Calculated properties

| compound | system | functional | remark | result |
|---|---|---|---|---|
| α-cristobalite SiO2(101) with 4.9 single silanols per nm² | reaction O-B(NMe2)2* + H2O → O-B(NMe2)(OH)* + HNMe2 (co-reactant's ligand exchange; following O-H* + B(NMe2)3 → O-B(NMe2)2* + HNMe2; the grafted B is bonded to one O of the surface), 1.63 nm² cell | RPBE//r2SCAN+rVV10 | r2SCAN+rVV10 missed its lab check on barriers; a lower path may exist | activation barrier (from the adsorbed state) 0.90 eV; transition-state energy (relative to the separated reactants) 0.44 eV; reverse barrier (from the adsorbed products) 1.10 eV |
| hydroxylated m-ZrO2(001) with 7.5 bridging OH per nm² | etch step *Zr + *OH + HI(g) → *Zr-I + H2O(g) (HI turning OH into H2O), 1.07 nm² cell | HSE06-D3(BJ)//r2SCAN+rVV10 | not checked against measurements; a barrierless path may exist | activation barrier (from the adsorbed state) 0.10 eV; transition-state energy (relative to the separated reactants) -0.45 eV; reverse barrier (from the adsorbed products) 0.77 eV; overall barrier (largest rise from any state to a later one, desorption included) 1.11 eV |
| otherwise H-terminated Si(001)-(2×1) | reaction Br* + H* → HBr(g) (recombinative desorption) at facing atoms of two dimer rows (Si-Br and Si-H), 2.36 nm² cell | RPBE//r2SCAN+rVV10 | r2SCAN+rVV10 missed its lab check on barriers; no saddle was found | activation barrier 2.84 eV |
| hydroxylated α-Al2O3(0001), with 15.3 bridging OH per nm² | reaction O-H* + Mn(iPr-amd)2 → O-Mn(iPr-amd)* + HiPr-amd (first ligand exchange; iPr-amd = N,N'-diisopropylacetamidinato), 1.37 nm² cell | r2SCAN+rVV10 | this method missed its lab check on barriers; crowded by its periodic images | activation barrier (from the adsorbed state) 0.32 eV; transition-state energy (relative to the separated reactants) -1.05 eV; reverse barrier (from the adsorbed products) 0.04 eV |
| otherwise clean Si(001)-2×1, with its top layer of Ge | reaction SiHCl* → Si* + HCl(g) (elimination from an adsorbed fragment; the group's Cl leaves with one of its own H atoms) bridging neighbouring atoms of two dimers in one row (Ge and Ge), 2.36 nm² cell | rev-vdW-DF2//r2SCAN+rVV10 | not checked against measurements; a lower path may exist; the products lie above the transition state; the saddle covers only part of the step | activation barrier (largest rise from a minimum to a saddle) 0.84 eV |
| Br-terminated Ge(111) (one Br per surface Ge atom) | etch step Br2(g) → Br (on a further Br) + Br (on the site's neighbour Br and a further Br), with none of the surface's bonds parted (the first reaction of Br2 near the Ge-Ge back bond of (*Ge)3GeBr), 1.25 nm² cell | HSE06-D3(BJ)//r2SCAN+rVV10 with a ωB97M-V cluster correction | r2SCAN+rVV10 missed its lab check on barriers; a lower path may exist; another bond may react more easily | activation barrier (from the adsorbed state) 2.94 eV; transition-state energy (relative to the separated reactants) 2.74 eV; reverse barrier 0.25 eV; overall barrier (largest rise from any state to a later one) 2.94 eV |
| β-Si3N4(0001) with 6.0 NH2 and 6.0 NH per nm² | etch step (*N)2(*NH)SiF + HF(g) + HF(g) → (*N)(*NH)SiF2 + *NH + HF(g) (HF breaking the Si-N back bond (to *N), with a second HF as the proton's relay), 1.50 nm² cell | ωB97M-V//r2SCAN+rVV10 | r2SCAN+rVV10 missed its lab check on barriers; a barrierless path may exist; a higher saddle may lie on the way; the saddle covers only part of the step | activation barrier (from the adsorbed state) 1.44 eV; transition-state energy (relative to the separated reactants) -0.01 eV; reverse barrier (from the adsorbed products) 0.22 eV |
| fluorinated ZnO(10-10) in the wurtzite structure, 11.9×10¹⁴ F/cm² | ligand transfer F* + BFCl2 → Cl* + BF2Cl, which hands Cl to a top Zn atom (originally bonded to 4 F and 1 O), 1.34 nm² cell | RPBE//r2SCAN+rVV10 | r2SCAN+rVV10 missed its lab check on barriers; a barrierless path may exist; the surface is metastable, as it has a lower form | activation barrier (from the adsorbed state) -0.09 eV; transition-state energy (relative to the separated reactants) 0.00 eV; reverse barrier (from the adsorbed products) 0.79 eV; overall barrier (largest rise from any state to a later one, desorption included) 0.08 eV |